Calculated properties

DD-PBE0 on HSE06 geometries predicts that the magnesium-calcium pair (Mg_Al–Ca_Al) in wurtzite AlN in P63mc (charge 0, spin 1, about Cs symmetry, nucleus: N with 2 Al at 1.87 Å, 1 Mg at 2.06 Å and 1 Ca at 2.25 Å, 3.77 Å from the atom with the most spin) (remark: the ground state is unsure) has an isotropic ¹⁴N hyperfine coupling a of 9.65 MHz, an axial ¹⁴N hyperfine coupling b (A∥ = a + 2b) of 17.4 MHz, a quadrupole coupling eQVzz/h of ¹⁴N of 5.61 MHz and a net spin on the atom (in its Voronoi cell) of 0.744 electrons.